Computed values

At the LAK with a full core hole on r2SCAN geometries level, an O atom (neighbours Ga at 1.85 Å (which has 4 O), Zn at 2.05 Å (5 O), In at 2.17 Å (5 O), In at 2.42 Å (5 O)) in amorphous InGaZnO4 (quenched structure 6, no defects, broadening of 1 eV, energy axis shifted so the ZnO peak matches experiment) (remark: such values missed their lab check; a learned potential made the glass) shows an oxygen K-edge photoabsorption onset (defined by σ reaching 0.25 Mb) of 531.91 eV, a center of gravity of the O K-edge absorption from 528 to 548 eV of 538.38 eV, a 1st peak energy in O K-XANES (of 4 peaks) of 533.4 eV, an O K-edge absorption peak energy (2nd of 4 peaks) of 535.5 eV, an oxygen K-edge NEXAFS peak position (3rd peak out of 4) of 540.0 eV and a location of the 4th of 4 maxima in the O K-edge absorption cross-section of 541.9 eV.
At the r2SCAN with a full core hole level, an O atom (neighbours Zn at 1.91 Å (which has 4 O), Zn at 1.93 Å (4 O), Zn at 2.00 Å (4 O), In at 2.11 Å (6 O)) in a-InZnO (In:Zn = 1:3) (quenched structure 3, no defects, broadening of 1 eV, energy axis shifted so the ZnO peak matches experiment) (remark: such values missed their lab check; a learned potential made the glass) shows an oxygen K-edge photoabsorption onset (defined by σ reaching 0.25 Mb) of 532.26 eV, a center of gravity of the O K-edge absorption from 528 to 548 eV of 538.45 eV, a 1st peak energy in O K-XANES (of 2 peaks) of 534.5 eV and an O K-edge absorption peak energy (2nd of 2 peaks) of 537.3 eV.